First-principles data

Formula; Symmetry; System; Functional; Remark; Total magnetic moment per atom [μ_B/atom]
CrAsS4; No. 12; -; optB88-vdW; -; 0.50
YMnFeSi2; No. 119; -; HSE06; -; 1.07
Fe5Ni3Ir3Ga; No. 5; -; r²SCAN; -; 1.64
Sc6IrCo5(010) surface; No. 65; 19.7 Å slab; HSE06; -; 0.16
Co4FeNi3; P-6m2; -; GGA-PBEsol; -; 1.33
RbRuF6(11-20) surface; No. 166; 11.7 Å slab; r²SCAN; -; 0.38
Ru4FeIr4(101) surface; No. 139; 3.4 Å slab; GGA-PBEsol; -; 0.45
PtNiF2; No. 166; -; HSE12; -; 0.58
Cr4CuTe8; No. 216; -; r²SCAN; -; 0.83
Fe2Co2PtNi(10-10) surface; No. 164; 3.5 Å slab; GGA-PBEsol; -; 1.75
Cu2FeAlO4(11-20) surface; No. 164; 4.2 Å slab; r²SCAN; doubtful: the cell's symmetry or starting geometry may have kept it from a lower structure; 0.54
Rh4Co(110) surface; No. 87; 12.5 Å slab; HISS; -; 1.53
TiVCoAl(110) surface; No. 216; 10.5 Å slab; r2SCAN+rVV10; -; 0.75
CoPt3(110) surface; No. 123; 7.7 Å slab; GGA-PBEsol; doubtful; 0.67
Fe4CoGa; No. 123; -; HSE12s; -; 2.37
Fe2Pd6Ag; -; (001)-oriented slab, slab thickness of about 8 Å, indexed in the ordered cell, Fe atoms nearest the surface replaced with Mn; HSE06; -; 1.14
BaFeRhAs2; I-4m2; (100) surface, 4.0 Å film; r²SCAN; -; 0.55
Mn3Co3Si2(11-20) surface; No. 160; 3.9 Å slab; GGA-PBEsol; doubtful: the cells may be in different spin or electronic states, so their differences needn't come from the stated change; 1.62
Fe5Al2(10-11) surface; No. 166; 10.2 Å slab; r²SCAN; -; 1.73
Li3NdBi2(10-10) surface; No. 164; 4.0 Å slab; rMS-RPBEl; -; 0.53
Ni2AuCu; P4mm; (110) surface, 7.7 Å film; r²SCAN; -; 0.33
Fe4Ge; -; (110) film, about 9 Å thick, with Mo for the outermost Fe; r²SCAN; doubtful; 1.39
Ba2Ag2CoO2Se2; I4/mmm; (100) surface, 4.0 Å film; r²SCAN; -; 0.33
Li4MgCdCo2N4; No. 6; -; LDA; not the ground state; 0.28